First-principles data

When B2O6RhY in P21/c, monoclinic is calculated with r2SCAN, the ρ is 5.41 g/cm^3 and the E_coh per atom is 6.41 eV atom⁻¹. When GeY2 in Cmcm, orthorhombic is calculated with r2SCAN, the ρ is 5.30 g/cm^3, the decomposition energy (negative if stable) is 63 meV per atom, the E_coh per atom is 4.80 eV atom⁻¹ and the density of states at the Fermi level is 0.48 per eV per atom. When HO8PV4 in P4/n, tetragonal is calculated with r²SCAN+U, the ρ is 3.65 g/cm^3. We ran r²SCAN+U on Co3Cu2O5 in P-3m1, trigonal and found that its ρ is 6.23 g/cm^3 and its decomposition energy (negative if stable) is 48 meV per atom. When F6NbY in P-1, triclinic is calculated with r2SCAN, the ρ is 4.13 g/cm^3, the decomposition energy (negative if stable) is 85 meV per atom and the E_coh per atom is 5.69 eV atom⁻¹. When CEuNi3Sm4 in Pmmm, orthorhombic is calculated with r2SCAN, the ρ is 7.20 g/cm^3, the decomposition energy (negative if stable) is 106 meV per atom and the density of states at the Fermi level is 0.59 per eV per atom. When HfTaIr6 in Fm-3m is calculated with r2SCAN, the ρ is 20.85 g/cm^3, the decomposition energy (negative if stable) is -2 meV per atom and the density of states at the Fermi level is 0.47 per eV per atom. We ran r2SCAN on C3Ca4 in C2/m, monoclinic and found that its ρ is 2.16 g/cm^3, its decomposition energy (negative if stable) is 78 meV per atom, its E_coh per atom is 4.58 eV atom⁻¹ and its density of states at the Fermi level is 0.23 per eV per atom. When Ge3Se4 in P21/m, monoclinic is calculated with r²SCAN+rVV10, the ρ is 5.02 g/cm^3, the E_coh per atom is 3.49 eV atom⁻¹ and the density of states at the Fermi level is 0.037 per eV per atom. When Au4NiS3 in Pm, monoclinic is calculated with r²SCAN+rVV10, the ρ is 11.03 g/cm^3, the decomposition energy (negative if stable) is 57 meV per atom, the E_coh per atom is 3.81 eV atom⁻¹ and the density of states at the Fermi level is 0.18 per eV per atom. When O6ReW in Fm-3m, cubic (non-spin-polarized) is calculated with r²SCAN+U, the ρ is 7.21 g/cm^3 and the density of states at the Fermi level is 0.161 per eV per atom. When Cu2Se3 in P-1, triclinic is calculated with r²SCAN+rVV10, the ρ is 5.56 g/cm^3, the decomposition energy (negative if stable) is 56 meV per atom, the E_coh per atom is 3.38 eV atom⁻¹ and the density of states at the Fermi level is 0.38 per eV per atom. We ran r2SCAN on CuS2Ti in P3m1, trigonal and found that its ρ is 4.33 g/cm^3, its decomposition energy (negative if stable) is 120 meV per atom, its E_coh per atom is 4.69 eV atom⁻¹ and its density of states at the Fermi level is 0.18 per eV per atom. When HP3-S2Si is calculated with r²SCAN+rVV10, the ρ is 2.35 g/cm^3 and the E_coh per atom is 4.40 eV atom⁻¹. Experiment gives S2Si (Ibam) a density of 2.02 g/cm³ (298 K) and a cohesive energy of 4.21 eV per atom (heats of formation). We ran r2SCAN on BNi3P2W3 in P-62m, hexagonal and found that its ρ is 12.74 g/cm^3, its decomposition energy (negative if stable) is 178 meV per atom, its E_coh per atom is 5.89 eV atom⁻¹ and its density of states at the Fermi level is 0.61 per eV per atom. We ran r2SCAN on Co4LiSi8 in Pm-3m, cubic and found that its ρ is 5.01 g/cm^3, its E_coh per atom is 4.82 eV atom⁻¹ and its density of states at the Fermi level is 0.244 per eV per atom.